## rhombohedral In₃MgCa₃Sr (#166), R-3m atomic arrangement with 25% mixed pairs
DFT-HSE06 results
remark: doubtful: it includes the strain energy of another functional's geometry
total energy with respect to the R3m configuration with 50% unlike-atom pairs: 1.163 meV atom⁻¹

## rhombohedral GaZn₃Y₃La (#160), R3m atomic arrangement with 25% mixed pairs
SevenNet-0 (machine-learned potential) results
total energy with respect to the R3m configuration with 50% unlike-atom pairs: -0.490 meV atom⁻¹